With DFT (r2SCAN), we obtain for an In substitutional on Zr in Hf3ZrO8 (No. 111) (1-in-4 replacement) a lattice constant a of 5.086 Å, a lattice constant c of 5.209 Å, a mean distance from the doped site to its 4 nearest neighbours of 2.101 Å and a change in volume per atom of 0.734 %.
Calculations on a sheet of W2MoTe2SSe3 with hybrid DFT (HSE06) (remark: doubtful) yield an ionization potential of 5.32 eV.
Calculations on the YScInN3 (010) surface (No. 44) (film 4.7 angstroms in thickness) with DFT-PBE yield an electron affinity of 2.46 eV.
Calculations on Ga6AlP2As5 (No. 160) with DFT-PBEsol yield a formation energy of -0.35 eV/atom.
Experimentally, ZnTe (zincblende, F-43m) has an electron affinity of 3.53 eV. Calculations on the (110) surface of ZnTe (F-43m) (6.4 Å film) with DFT-PBE yield an electron affinity of 3.57 eV.
Calculations on a sheet of CrGaS2Br2 (No. 25) (2-layer-thick film) with DFT (LDA) yield an ionization potential of 5.87 eV.
Calculations on the (0001) surface of W4Cr (R-3m) (13.5 Å film) with PW91 yield a work function of 4.20 eV.
With DFT-PBEsol, we obtain for the MnP-type PtGe (010) surface (No. 62) (film 7.4 angstroms in thickness) a surface energy of 1.39 J/m2.
When bulk SiC (3C, F-43m) is measured, the smallest direct gap is 5.8 eV (X5v-X1c critical point transition, assigned with band calculation, reflectivity). With WC, we obtain for the 3C-SiC (110) surface (H-passivated thin film, t = 7.7 Å) a theoretical smallest direct gap of 2.097 eV.
Calculations on Hf2SnSiO8 (Pm) with DFT-PBEsol yield a mean distance from Sn to its 6 nearest neighbours of 2.059 Å and a mean distance from Si to its 6 nearest neighbours of 1.869 Å.
Calculations on Zn2STe (No. 160) with MACE-MPA-0 (machine-learned potential) yield a formation energy of -0.59 eV/atom.
Calculations on Nb6AsP5 (No. 5) with DFT (r2SCAN) (remark: doubtful: it includes the strain energy of another functional's geometry) yield a formation energy of -1.02 eV/atom.
With DFT-PBEsol, we obtain for the SnSiO4 (100) surface (No. 113) (film 8.9 angstroms in thickness) a mean distance to the nearest neighbour of 1.793 Å, a distance between the film's outermost nuclei of 8.755 Å and a shortest distance between two atoms of 1.675 Å.
With PW91, we obtain for the rock-salt ZrN (001) surface (No. 225) (film 13.7 angstroms in thickness) (remark: doubtful: it includes the strain energy of another functional's geometry) a surface energy of 1.41 J/m2.
With PBEsol+U, we obtain for BaSrHfTiO6 (No. 47) a volume of 13.2 Å³/atom.
With DFT-PBEsol, we obtain for a Sc substitutional on Zr (site 2 of 2) in HfZr3C4 (No. 123) (1-in-12 replacement) a lattice constant a of 3.289 Å, a lattice constant c of 9.305 Å, a mean distance from the doped site to its 6 nearest neighbours of 2.334 Å and a change in volume per atom of -0.200 %.
With DFT (r2SCAN), we obtain for a Fe substitutional on Pd in ThPd4Al8 (No. 12) (1-in-8 replacement) a substitution energy of 1.66 eV.
Calculations on a neutral H interstitial in Ga3Sb2As (Imm2) (30-atom cell, from the pure elements) with r2SCAN+SOC (remark: doubtful: it includes the strain energy of another functional's geometry) yield a formation energy of 1.66 eV.
Calculations on Cd4HgZnSe3Te3 (No. 8) with Stillinger-Weber (force field) yield a shear modulus (Hill average) of 23.54 GPa, a Young's modulus (Hill average) of 61.15 GPa, a highest zone-centre vibration of the computed cell of 283.0 cm⁻¹, an energy of mixing from Cd5ZnSe3Te3 and Hg5ZnSe3Te3 in the Cm structure of 5.072 meV/atom, a Poisson's ratio (Hill average) of 0.299 and a longitudinal speed of sound in a polycrystal of 3.639 km/s.
With DFT (r2SCAN), we obtain for the In5GaAs6 (010) surface (No. 8) (film 6.5 angstroms in thickness) a theoretical smallest direct gap of 1.012 eV.
With WC, we obtain for Zn4SnGeSi2N8 (No. 1) an electron effective mass of 0.22 m_e.
With DFT-PBE, we obtain for a neutral Ru vacancy in BiRuO3 (R3c) (30-atom cell, from the pure elements) (remark: doubtful: it includes the strain energy of another functional's geometry) a formation energy of -0.31 eV.
Calculations on the neutral Si vacancy in SrSi2 (No. 212) (in the silicon-rich limit, using a cell of 24 atoms) with DFT-PBEsol (remark: doubtful) yield a formation energy of 1.15 eV.
With HSE06@PBE, we obtain for cubic CsPbCl3 (No. 221) a theoretical band gap of 2.65 eV.